Relaxed structures from a DFT study of these cases:
- an N vacancy with added 2 H near the interface of Al2O3 on GaN(0001)
- an N vacancy near the interface of Al2O3 on GaN(0001)

They can include metastable forms and reference structures, such as a clean host or a free molecule. Learned potentials proposed many of the starting structures, and made any amorphous part.

A periodic cell (Al52Ga75H6N74O79, charge -2, net moment 1 μB), relaxed in r2SCAN:
286
Lattice="11.4785 0 0 -0.4415 11.47 0 -0.3313 -0.3754 23.6772" pbc="T T T"
N 7.885 5.504 0.022
N 0.804 10.1 0.018
N 8.762 2.472 0.107
N 2.53 4.028 0.097
N 10.988 4.805 0.149
N 4.775 6.267 0.135
N 6.977 8.565 0.13
N 6.557 0.193 0.216
N 0.347 1.7 0.185
N 1.705 7.077 0.234
N 3.926 9.394 0.157
N 10.061 7.841 0.281
N 9.168 10.899 0.274
Ga 5.171 1.496 0.676
Ga 2.166 2.208 0.714
Ga 7.371 3.749 0.679
Ga 2.555 10.638 0.738
Ga 10.497 3.025 0.788
Ga 4.326 4.481 0.754
Ga 9.596 6.014 0.818
Ga 6.576 6.759 0.761
Ga 3.51 7.591 0.78
Ga 0.365 8.364 0.839
Ga 5.687 9.845 0.814
Ga 10.98 11.347 0.8
Ga 8.316 0.746 0.852
Ga 1.253 5.287 0.874
Ga 8.699 9.091 0.881
N 5.191 1.453 2.657
N 2.116 2.21 2.671
N 10.52 2.993 2.73
N 7.404 3.738 2.67
N 4.316 4.494 2.703
N 6.569 6.793 2.708
N 3.524 7.599 2.674
N 5.678 9.88 2.741
N 2.547 10.631 2.693
N 10.959 11.388 2.736
N 8.301 0.708 2.772
N 1.269 5.342 2.818
N 9.635 6.019 2.759
N 0.365 8.351 2.753
N 8.732 9.103 2.794
Ga 3.436 0.939 3.344
Ga 5.644 3.226 3.342
Ga 4.791 6.285 3.331
Ga 6.519 0.2 3.369
Ga 0.36 1.704 3.371
Ga 8.74 2.499 3.377
Ga 2.549 3.991 3.381
Ga 10.985 4.773 3.419
Ga 7.863 5.505 3.369
Ga 10.076 7.816 3.388
Ga 6.966 8.576 3.398
Ga 3.898 9.372 3.353
Ga 0.8 10.116 3.402
Ga 9.185 10.891 3.4
Ga 1.788 7.189 3.578
N 6.512 0.179 5.316
N 3.424 0.888 5.301
N 0.331 1.66 5.328
N 8.718 2.455 5.33
N 5.631 3.216 5.299
N 2.53 3.872 5.318
N 7.864 5.504 5.318
N 4.815 6.266 5.268
N 9.985 7.822 5.325
N 6.947 8.588 5.338
N 3.886 9.359 5.3
N 0.764 10.087 5.349
N 9.167 10.879 5.347
N 10.925 4.685 5.363
Ga 3.338 7.508 5.788
Ga 5.174 1.438 5.947
Ga 4.277 4.507 5.913
H 0.661 6.72 5.948
Ga 6.534 6.787 5.937
Ga 8.271 0.674 5.966
Ga 2.101 2.13 5.98
Ga 10.483 2.921 5.992
Ga 7.392 3.734 5.954
Ga 9.631 6.015 5.969
Ga 0.296 8.288 5.973
Ga 8.709 9.094 5.973
Ga 5.619 9.862 5.957
Ga 2.542 10.579 5.966
Ga 10.932 11.362 6.002
Ga 1.202 5.113 6.139
H 2.475 6.123 6.121
N 8.271 0.654 7.924
N 5.158 1.443 7.901
N 7.396 3.73 7.911
N 4.286 4.5 7.871
N 9.592 6.007 7.929
N 6.517 6.806 7.89
N 3.387 7.585 7.853
N 8.741 9.081 7.93
N 5.613 9.874 7.91
N 2.516 10.615 7.923
N -0.096 -0.11 7.961
N 2.081 2.166 7.95
N 10.487 2.922 7.961
N 0.323 8.319 7.962
N 1.166 5.171 8.116
Ga 4.72 6.309 8.448
Ga 5.612 3.231 8.501
Ga 1.654 7.025 8.546
Ga 6.954 8.605 8.51
Ga 3.838 9.338 8.521
Ga 6.489 0.191 8.556
Ga 3.411 0.906 8.586
Ga 0.331 1.652 8.639
Ga 8.709 2.432 8.552
Ga 2.567 3.933 8.582
Ga 10.849 4.713 8.631
Ga 7.818 5.524 8.552
Ga 10.049 7.778 8.585
Ga 0.778 10.072 8.617
Ga 9.174 10.866 8.581
N 5.616 3.245 10.439
N 4.755 6.314 10.394
N 6.969 8.658 10.449
N 6.465 0.241 10.511
N 8.717 2.435 10.498
N 2.597 3.948 10.545
N 7.79 5.527 10.527
N 3.834 9.363 10.48
N 9.198 10.877 10.535
N 3.387 0.909 10.552
N 0.329 1.623 10.646
N 10.835 4.724 10.606
N 1.676 7.014 10.564
N 10.048 7.74 10.551
N 0.787 10.012 10.591
Ga 1.204 5.197 10.989
Ga 7.375 3.712 11.05
Ga 4.365 4.556 11.069
Ga 6.481 6.864 11.054
Ga 3.463 7.574 11.076
Ga 8.755 9.098 11.086
Ga 5.608 9.912 11.051
Ga 8.256 0.651 11.184
Ga 5.127 1.516 11.175
Ga 2.109 2.192 11.216
Ga 10.453 2.906 11.16
Ga 0.325 8.223 11.243
Ga 2.525 10.597 11.209
Ga 9.508 6.011 11.285
Ga -0.527 11.259 11.299
H 8.276 0.591 12.72
O 1.099 5.014 12.841
O 6.555 7.381 12.831
O 7.306 3.372 12.886
O 4.768 4.784 12.921
O 3.86 7.503 12.89
O 9.051 8.96 12.927
O 5.322 9.991 12.879
O 4.774 1.944 12.962
O 1.823 2.433 13.063
O 10.385 2.986 13.109
O -0.268 10.698 13.104
O 2.547 10.842 13.107
O 9.002 6.133 13.154
O 0.207 7.852 13.175
Al 5.596 3.32 13.745
Al 8.111 7.671 13.651
Al 0.506 3.577 13.789
Al 5.272 8.376 13.797
Al 8.718 2.909 13.891
Al 4.009 6.064 13.918
Al 0.826 6.371 13.925
Al 4.162 10.891 13.936
Al 10.553 9.191 14.063
Al 1.117 11.146 14.295
Al 2.845 2.408 14.529
O 8.636 1.337 14.758
O -0.305 5.244 14.832
O 2.408 6.202 14.769
Al 9.327 5.747 14.922
O 6.952 8.617 14.855
O 5.521 0.467 15.017
O 4.11 3.614 15.006
O 4.237 9.417 14.976
O 5.065 6.855 15.066
O 9.646 7.633 15.114
O 0.402 0.798 15.152
O 3.03 0.765 15.245
O 6.633 2.984 15.24
O 8.964 4.022 15.193
O 0.713 9.646 15.242
O 9.431 10.245 15.217
Al 10.132 0.501 15.354
O 1.352 3.158 15.37
Al 7.008 1.178 15.592
O 7.513 5.942 15.665
Al 7.95 9.638 15.94
Al 6.486 7.318 16.124
Al 7.455 4.222 16.302
Al 4.483 0.848 16.505
Al 2.405 6.49 16.517
Al 0.617 1.962 16.621
Al -0.177 5.049 16.63
O 7.242 11.093 16.555
Al 4.35 3.973 16.734
Al 4.056 9.158 16.665
O 10.318 1.413 16.841
O 0.744 6.454 16.95
O 2.566 8.219 16.852
Al 0.976 9.14 16.896
O 9.718 5.834 16.959
Al 9.619 7.621 17.023
O 7.964 8.276 17.085
O 6.14 1.441 17.212
O 3.818 2.382 17.297
O 5.318 8.058 17.348
O 5.926 4.527 17.389
O 3.245 5.231 17.417
O 10.773 8.911 17.439
O -0.058 3.529 17.498
O 3.97 10.756 17.457
O 8.508 3.82 17.777
Al 9.588 2.472 18.016
Al 7.155 0.378 18.077
O 1.487 1.379 18.092
O 1.562 9.877 18.477
Al 9.068 5.367 18.693
O 8.5 1.205 18.751
Al 3.333 2.347 18.996
O 9.701 7.238 19
Al 5.074 7.687 19.067
Al 10.266 9.304 19.128
Al 1.528 -0.003 19.207
Al 5.906 4.65 19.224
O 5.907 10.807 19.246
O 2.133 3.687 19.315
O 8.675 10.134 19.324
O -0.631 11.02 19.321
Al 0.313 3.479 19.388
O 10.727 4.976 19.414
Al 2.932 5.328 19.372
O 4.654 6.021 19.425
O 3.751 8.827 19.412
Al 4.09 10.671 19.355
O 10.573 2.201 19.508
O 1.692 6.655 19.467
O 3.396 0.624 19.585
Al 1.949 8.459 19.646
Al 9.862 0.51 19.673
O 4.822 3.28 19.679
O 7.555 5.219 19.705
Al -0.182 6.672 19.804
O 6.511 8.102 19.921
Al 7.115 9.698 19.856
O 0.125 8.505 20.068
O 1.587 -0.261 21.13
O 6.757 2.112 21.331
O 0.551 3.648 21.305
O 3.057 5.134 21.29
O 3.983 10.644 21.303
O 9.324 0.634 21.403
O 3.4 2.304 21.537
O 5.827 4.785 21.503
O 10.794 6.321 21.544
O 2.051 8.676 21.456
Al 5.258 2.951 21.575
O 8.996 3.87 21.58
O 7.248 9.77 21.621
Al 3.166 0.475 21.684
Al 7.628 5.141 21.66
O 8.036 6.934 21.71
O 4.838 7.656 21.715
O 10.027 9.271 21.711
Al 0.485 9.608 21.765
Al 8.369 2.148 21.903
Al 2.239 3.661 21.899
Al 6.644 8.079 21.884
Al 10.634 4.532 21.957
Al 4.493 5.905 21.963
Al 3.678 9.025 21.996
Al 9.644 7.532 22.139
Al 8.771 10.487 22.141
H -0.008 1.305 22.841
H 6.261 -0.204 22.872
H 1.345 6.698 22.892
N 3.102 0.528 23.641
N 5.274 2.877 23.632

A periodic cell (Al52Ga75H6N74O79, charge +3), relaxed in r2SCAN:
286
Lattice="11.4785 0 0 -0.4415 11.47 0 -0.3313 -0.3754 23.6772" pbc="T T T"
N 2.528 4.005 0.05
N 7.854 5.495 0.042
N 8.731 2.457 0.103
N 10.941 4.787 0.089
N 0.799 10.101 0.06
N 6.536 0.17 0.218
N 0.334 1.7 0.166
N 4.748 6.26 0.169
N 6.964 8.55 0.156
N 3.906 9.362 0.174
N 1.671 7.072 0.318
N 10.052 7.838 0.337
N 9.146 10.894 0.276
Ga 5.164 1.487 0.639
Ga 2.161 2.195 0.656
Ga 10.461 3.014 0.727
Ga 7.346 3.733 0.651
Ga 4.31 4.459 0.72
Ga 1.209 5.207 0.738
Ga 2.566 10.64 0.693
Ga 10.947 11.363 0.746
Ga 8.29 0.736 0.829
Ga 9.567 5.985 0.772
Ga 6.558 6.745 0.753
Ga 3.506 7.578 0.777
Ga 0.334 8.394 0.784
Ga 5.672 9.83 0.798
Ga 8.67 9.098 0.87
N 5.199 1.441 2.647
N 2.11 2.18 2.653
N 10.484 2.977 2.697
N 7.389 3.715 2.666
N 4.303 4.479 2.704
N 1.22 5.196 2.729
N 9.589 5.975 2.739
N 6.535 6.78 2.728
N 5.641 9.851 2.749
N 2.579 10.637 2.682
N 10.922 11.412 2.709
N 8.284 0.683 2.766
N 3.458 7.555 2.756
N 8.713 9.089 2.806
N 0.34 8.205 2.865
Ga 1.757 6.916 3.222
Ga 3.472 0.967 3.322
Ga 0.336 1.747 3.334
Ga 5.645 3.206 3.316
Ga 2.568 3.932 3.332
Ga 7.818 5.466 3.347
Ga 4.789 6.243 3.332
Ga 6.508 0.182 3.351
Ga 8.713 2.475 3.352
Ga 10.917 4.731 3.365
Ga 9.934 7.733 3.37
Ga 6.935 8.563 3.387
Ga 3.882 9.359 3.353
Ga 0.866 10.416 3.383
Ga 9.158 10.883 3.392
H 0.449 8.62 3.796
H 1.772 6.971 5.182
N 6.511 0.174 5.304
N 3.421 0.917 5.286
N 0.345 1.697 5.299
N 8.732 2.462 5.313
N 5.637 3.214 5.283
N 2.546 3.966 5.301
N 10.934 4.75 5.325
N 7.849 5.503 5.305
N 4.756 6.266 5.293
N 10.045 7.79 5.326
N 6.946 8.574 5.334
N 3.849 9.348 5.305
N 0.781 10.103 5.302
N 9.178 10.872 5.339
Ga 4.325 4.475 5.939
Ga 11.349 -0.042 6.008
Ga 8.273 0.68 5.968
Ga 5.189 1.441 5.953
Ga 2.108 2.159 5.984
Ga 10.476 2.935 5.989
Ga 7.398 3.723 5.959
Ga 9.591 6.002 5.994
Ga 6.551 6.777 5.959
Ga 3.611 7.599 5.994
Ga 8.689 9.104 5.986
Ga 5.646 9.881 5.966
Ga 2.557 10.628 5.997
Ga 1.173 5.021 6.062
Ga 0.116 8.513 6.115
N -0.079 -0.106 7.942
N 8.288 0.657 7.91
N 5.168 1.439 7.888
N 2.089 2.191 7.929
N 10.514 2.945 7.934
N 7.41 3.728 7.9
N 4.309 4.499 7.866
N 1.211 5.254 7.945
N 9.598 6.011 7.923
N 6.532 6.804 7.89
N 3.407 7.559 7.875
N 8.758 9.08 7.92
N 5.62 9.87 7.898
N 2.52 10.619 7.919
N 0.335 8.311 7.953
Ga 5.636 3.217 8.519
Ga 4.773 6.274 8.51
Ga 6.965 8.607 8.537
Ga 6.507 0.197 8.57
Ga 3.424 0.928 8.6
Ga 8.728 2.438 8.56
Ga 2.587 3.956 8.57
Ga 10.873 4.733 8.615
Ga 7.826 5.511 8.582
Ga 1.673 7.043 8.59
Ga 10.024 7.767 8.632
Ga 3.858 9.37 8.561
Ga 9.183 10.873 8.602
Ga 0.341 1.664 8.652
Ga 0.791 10.106 8.662
N 5.627 3.244 10.432
N 4.774 6.316 10.412
N 6.482 0.245 10.502
N 3.394 0.914 10.537
N 8.739 2.443 10.484
N 2.596 3.97 10.503
N 7.808 5.527 10.529
N 1.691 7.024 10.541
N 6.982 8.662 10.454
N 3.846 9.367 10.476
N 9.215 10.879 10.533
N 0.339 1.626 10.625
N 10.872 4.737 10.56
N 10.06 7.747 10.553
N 0.793 10.011 10.591
Ga 1.221 5.209 11.022
Ga 7.389 3.708 11.065
Ga 4.379 4.548 11.086
Ga 6.506 6.865 11.097
Ga 3.486 7.584 11.102
Ga 8.762 9.109 11.123
Ga 5.627 9.922 11.08
Ga 8.272 0.662 11.198
Ga 5.141 1.512 11.183
Ga 2.119 2.2 11.211
Ga 10.471 2.917 11.17
Ga 2.534 10.603 11.232
Ga 9.527 6.012 11.306
Ga 0.331 8.229 11.277
Ga -0.52 11.266 11.335
H 8.304 0.586 12.727
O 1.104 5.035 12.838
O 6.587 7.398 12.847
O 4.765 1.938 12.949
O 7.319 3.348 12.874
O 4.8 4.781 12.908
O 3.894 7.515 12.887
O 9.079 8.961 12.936
O 5.317 10.022 12.879
O 1.835 2.451 13.029
O 10.4 3.01 13.089
O 9.037 6.129 13.143
O -0.249 10.712 13.114
O 2.545 10.818 13.091
O 0.229 7.842 13.152
Al 8.144 7.675 13.692
Al 5.611 3.3 13.756
Al 0.523 3.594 13.802
Al 5.298 8.416 13.822
Al 8.728 2.909 13.909
Al 4.062 6.072 13.912
Al 0.861 6.386 13.951
Al 4.147 10.938 13.962
Al 10.571 9.202 14.103
Al 1.138 11.104 14.344
Al 2.871 2.377 14.493
O 2.462 6.182 14.741
O 8.676 1.331 14.756
O -0.261 5.239 14.842
Al 9.363 5.74 14.925
O 6.967 8.639 14.861
O 5.567 0.489 15.014
O 4.134 3.588 14.982
O 4.259 9.45 14.977
O 5.086 6.873 15.076
O 9.64 7.629 15.107
O 3.096 0.712 15.183
O 0.459 0.755 15.242
O 6.675 2.986 15.223
O 8.98 4.035 15.192
O 0.705 9.561 15.227
O 9.45 10.265 15.236
O 1.395 3.129 15.337
Al 10.175 0.523 15.397
Al 7.05 1.185 15.601
O 7.55 5.97 15.674
Al 7.962 9.663 15.948
Al 6.506 7.339 16.141
Al 7.459 4.244 16.285
Al 4.528 0.856 16.501
Al 2.489 6.529 16.473
Al -0.091 5.168 16.645
O 7.261 11.111 16.576
Al 0.655 2.036 16.65
Al 4.325 3.966 16.712
Al 4.104 9.196 16.667
O 10.342 1.57 16.816
O 0.768 6.689 16.772
O 2.663 8.226 16.859
Al 0.962 8.935 16.867
O 9.775 5.843 16.989
Al 9.591 7.622 17.03
O 7.96 8.3 17.1
O 6.16 1.47 17.216
O 3.805 2.37 17.267
O 5.902 4.542 17.347
O 3.189 5.21 17.41
O 5.345 8.081 17.366
O 10.739 8.901 17.438
O 0.143 3.679 17.527
O 4 10.779 17.48
O 8.492 3.851 17.782
Al 9.489 2.458 18.041
Al 7.125 0.37 18.088
O 1.527 1.437 18.151
O 1.538 9.815 18.454
Al 9.057 5.374 18.717
O 8.485 1.171 18.77
Al 3.27 2.309 18.947
O 9.68 7.211 19.036
Al 5.071 7.682 19.068
Al 10.282 9.336 19.1
Al 1.543 -0.039 19.17
Al 5.878 4.638 19.166
O 5.912 10.789 19.268
O -0.624 11.05 19.28
Al 0.317 3.476 19.376
O 2.153 3.68 19.423
Al 2.91 5.337 19.367
O 4.633 6.014 19.421
O 1.63 6.646 19.43
O 8.702 10.128 19.419
Al 4.102 10.655 19.369
O 10.545 2.226 19.472
O 10.674 4.951 19.549
O 3.747 8.814 19.473
O 3.388 0.593 19.608
Al 1.932 8.448 19.644
Al 9.874 0.519 19.686
O 4.81 3.266 19.657
O 7.511 5.217 19.709
Al -0.221 6.685 19.853
Al 7.118 9.678 19.867
O 6.5 8.085 19.951
O 0.094 8.526 20.099
O 1.575 -0.295 21.137
O 6.717 2.057 21.348
O 0.522 3.586 21.321
O 3.018 5.174 21.312
O 3.982 10.627 21.339
O 9.34 0.645 21.422
Al 5.233 2.931 21.511
O 5.793 4.76 21.549
O 2.024 8.626 21.485
Al 3.163 0.459 21.641
O 3.416 2.284 21.557
O 8.934 3.855 21.58
Al 7.584 5.129 21.625
O 10.806 6.346 21.607
O 7.232 9.755 21.647
Al 0.467 9.585 21.739
Al 2.235 3.641 21.799
Al 10.592 4.521 21.838
O 8.027 6.915 21.754
O 4.836 7.635 21.762
O 10.034 9.264 21.797
Al 8.335 2.13 21.882
Al 6.632 8.064 21.878
Al 4.474 5.893 21.966
Al 3.665 8.996 21.97
Al 8.757 10.482 22.119
Al 9.626 7.533 22.161
H -0.02 1.317 22.821
H 6.241 -0.236 22.873
H 1.321 6.737 22.97
N 3.093 0.517 23.637
N 5.26 2.863 23.65

A periodic cell (Al52Ga75H6N74O79, charge +3), relaxed in r2SCAN:
286
Lattice="11.4785 0 0 -0.4415 11.47 0 -0.3313 -0.3754 23.6772" pbc="T T T"
N 0.782 10.117 0.018
N 8.732 2.469 0.115
N 2.519 4.013 0.076
N 10.944 4.8 0.117
N 7.851 5.502 0.05
N 6.528 0.176 0.234
N 0.326 1.707 0.185
N 4.739 6.268 0.178
N 6.946 8.56 0.155
N 3.891 9.367 0.189
N 1.668 7.077 0.257
N 10.011 7.842 0.277
N 9.14 10.903 0.279
Ga 5.147 1.489 0.659
Ga 2.151 2.201 0.682
Ga 7.343 3.744 0.663
Ga 4.304 4.469 0.739
Ga 2.532 10.635 0.723
Ga 8.287 0.744 0.838
Ga 10.465 3.027 0.755
Ga 1.215 5.246 0.771
Ga 9.566 6.014 0.785
Ga 6.548 6.757 0.763
Ga 3.477 7.58 0.795
Ga 0.303 8.393 0.755
Ga 5.653 9.835 0.816
Ga 10.949 11.36 0.772
Ga 8.662 9.103 0.866
N 5.18 1.439 2.664
N 2.109 2.207 2.668
N 10.505 2.997 2.724
N 7.397 3.733 2.677
N 4.307 4.486 2.714
N 6.525 6.788 2.733
N 0.289 8.396 2.69
N 2.531 10.62 2.705
N 10.936 11.404 2.726
N 8.277 0.703 2.775
N 1.232 5.292 2.762
N 9.616 6.025 2.751
N 3.412 7.557 2.775
N 8.697 9.11 2.798
N 5.626 9.852 2.767
Ga 1.605 7.114 3.21
Ga 3.431 0.934 3.329
Ga 0.351 1.714 3.349
Ga 5.648 3.206 3.322
Ga 2.558 3.97 3.349
Ga 7.845 5.497 3.349
Ga 4.767 6.258 3.344
Ga 6.502 0.183 3.358
Ga 8.731 2.491 3.361
Ga 10.946 4.766 3.386
Ga 10.023 7.82 3.355
Ga 6.942 8.569 3.395
Ga 3.853 9.354 3.368
Ga 0.776 10.149 3.368
Ga 9.169 10.897 3.383
H 1.183 7.539 4.868
N 6.518 0.16 5.314
N 3.441 0.891 5.297
N 0.353 1.704 5.316
N 8.762 2.47 5.323
N 5.669 3.196 5.29
N 2.588 3.903 5.312
N 7.891 5.497 5.308
N 4.829 6.239 5.303
N 10.015 7.818 5.317
N 6.954 8.577 5.344
N 3.834 9.285 5.333
N 0.766 10.155 5.323
N 9.18 10.884 5.339
N 11.011 4.781 5.354
Ga 5.193 1.429 5.949
Ga 4.349 4.458 5.933
H 2.269 6.439 5.865
Ga 11.367 -0.049 5.999
Ga 8.285 0.684 5.96
Ga 2.122 2.136 5.983
Ga 10.517 2.966 5.99
Ga 7.423 3.728 5.955
Ga 9.636 6.025 5.978
Ga 6.588 6.774 5.955
Ga 3.61 7.509 6.044
Ga 0.22 8.44 5.958
Ga 8.71 9.111 5.977
Ga 5.629 9.858 5.964
Ga 2.54 10.601 5.983
Ga 1.286 5.069 6.096
N -0.062 -0.113 7.948
N 8.305 0.653 7.91
N 5.186 1.429 7.892
N 2.111 2.172 7.94
N 10.535 2.936 7.945
N 7.433 3.723 7.9
N 4.329 4.488 7.873
N 9.628 6.003 7.919
N 6.564 6.794 7.895
N 3.465 7.555 7.945
N 0.378 8.277 7.879
N 8.779 9.076 7.921
N 5.641 9.862 7.905
N 2.544 10.604 7.923
N 1.231 5.209 8.014
Ga 5.66 3.207 8.513
Ga 4.811 6.256 8.527
Ga 6.993 8.597 8.532
Ga 6.527 0.185 8.561
Ga 3.44 0.904 8.6
Ga 8.753 2.432 8.554
Ga 2.612 3.93 8.591
Ga 10.904 4.722 8.623
Ga 7.865 5.507 8.576
Ga 1.7 7.024 8.587
Ga 10.08 7.766 8.592
Ga 3.882 9.357 8.572
Ga 0.805 10.063 8.62
Ga 9.205 10.865 8.591
Ga 0.364 1.649 8.655
N 5.65 3.238 10.428
N 4.802 6.298 10.429
N 6.506 0.233 10.497
N 3.413 0.905 10.542
N 8.759 2.429 10.484
N 2.623 3.953 10.528
N 7.831 5.52 10.525
N 10.089 7.738 10.533
N 7.001 8.653 10.452
N 3.866 9.361 10.492
N 9.237 10.868 10.527
N 0.362 1.618 10.635
N 10.885 4.727 10.574
N 1.71 7.013 10.55
N 0.812 9.993 10.57
Ga 1.236 5.2 11.028
Ga 7.408 3.707 11.066
Ga 4.395 4.535 11.105
Ga 6.528 6.857 11.104
Ga 3.5 7.574 11.108
Ga 8.785 9.097 11.113
Ga 5.646 9.914 11.089
Ga 8.29 0.656 11.192
Ga 5.161 1.506 11.179
Ga 2.137 2.191 11.24
Ga 10.487 2.91 11.179
Ga 2.545 10.596 11.232
Ga 9.547 6.01 11.31
Ga 0.349 8.221 11.281
Ga -0.498 11.258 11.324
H 8.337 0.546 12.723
O 1.117 5.03 12.847
O 6.6 7.394 12.847
O 4.803 1.93 12.934
O 7.33 3.345 12.871
O 4.806 4.776 12.922
O 3.899 7.502 12.892
O 9.093 8.951 12.924
O 5.334 10.008 12.886
O 1.84 2.449 13.056
O 10.403 3.001 13.092
O 9.045 6.126 13.14
O -0.235 10.704 13.099
O 2.555 10.822 13.091
O 0.239 7.84 13.158
Al 8.155 7.673 13.695
Al 5.615 3.295 13.761
Al 0.513 3.6 13.816
Al 5.307 8.396 13.831
Al 8.73 2.906 13.911
Al 4.054 6.063 13.929
Al 0.86 6.379 13.961
Al 4.158 10.914 13.959
Al 10.579 9.196 14.101
Al 1.141 11.125 14.335
Al 2.841 2.39 14.545
O 8.665 1.319 14.737
O -0.27 5.225 14.834
O 2.456 6.188 14.76
Al 9.357 5.735 14.931
O 6.973 8.635 14.86
O 5.552 0.485 15.01
O 4.129 3.586 14.987
O 4.258 9.434 14.979
O 5.097 6.868 15.069
O 9.651 7.627 15.101
O 3.071 0.719 15.199
O 0.437 0.769 15.212
O 6.677 2.98 15.221
O 8.987 4.023 15.197
O 0.707 9.592 15.228
O 9.446 10.252 15.222
Al 10.157 0.509 15.387
O 1.371 3.139 15.365
Al 7.041 1.176 15.599
O 7.545 5.958 15.652
Al 7.962 9.656 15.954
Al 6.512 7.33 16.142
Al 7.461 4.236 16.289
Al 4.518 0.849 16.505
Al 2.45 6.515 16.502
Al -0.126 5.113 16.645
O 7.264 11.111 16.573
Al 0.628 2.005 16.656
Al 4.33 3.968 16.719
Al 4.086 9.179 16.671
O 10.322 1.507 16.83
O 0.749 6.595 16.827
O 2.621 8.227 16.855
Al 0.969 9.035 16.886
O 9.75 5.835 16.97
Al 9.612 7.617 17.032
O 7.967 8.282 17.091
O 6.152 1.46 17.209
O 3.802 2.37 17.264
O 5.909 4.54 17.348
O 3.204 5.21 17.417
O 5.335 8.068 17.359
O 10.75 8.912 17.437
O 0.056 3.613 17.526
O 3.986 10.77 17.471
O 8.492 3.841 17.78
Al 9.52 2.466 18.041
Al 7.132 0.379 18.09
O 1.52 1.42 18.139
O 1.544 9.846 18.465
Al 9.052 5.371 18.708
O 8.481 1.193 18.774
Al 3.263 2.314 18.945
O 9.683 7.22 19.016
Al 5.063 7.684 19.067
Al 10.266 9.33 19.109
Al 1.53 -0.024 19.195
Al 5.876 4.641 19.17
O 5.901 10.805 19.265
O -0.636 11.043 19.296
Al 0.304 3.479 19.389
O 2.134 3.681 19.395
Al 2.913 5.331 19.375
O 4.635 6.016 19.426
O 1.647 6.649 19.443
O 8.679 10.135 19.385
Al 4.091 10.662 19.367
O 10.55 2.216 19.495
O 10.684 4.961 19.499
O 3.741 8.82 19.45
O 3.391 0.608 19.611
Al 1.933 8.453 19.647
Al 9.859 0.517 19.687
O 4.798 3.274 19.658
O 7.511 5.211 19.706
Al -0.212 6.681 19.832
O 6.486 8.101 19.948
Al 7.103 9.694 19.87
O 0.097 8.522 20.085
O 1.572 -0.273 21.131
O 0.519 3.612 21.327
O 3.02 5.161 21.315
O 3.975 10.631 21.341
O 9.323 0.647 21.423
O 6.714 2.078 21.361
Al 5.223 2.942 21.518
O 2.022 8.647 21.477
O 3.407 2.293 21.571
O 8.94 3.865 21.589
O 5.787 4.766 21.554
Al 7.579 5.132 21.625
O 10.781 6.339 21.578
O 7.223 9.764 21.647
Al 3.159 0.465 21.654
O 7.996 6.917 21.731
Al 0.46 9.602 21.736
Al 2.226 3.647 21.835
O 4.818 7.643 21.76
O 10.012 9.272 21.753
Al 8.336 2.14 21.889
Al 10.591 4.532 21.88
Al 6.613 8.073 21.876
Al 4.467 5.899 21.975
Al 3.652 9.006 21.99
Al 9.601 7.536 22.119
Al 8.749 10.488 22.127
H -0.029 1.319 22.839
H 6.229 -0.232 22.888
H 1.351 6.715 22.911
N 3.083 0.517 23.653
N 5.254 2.866 23.663
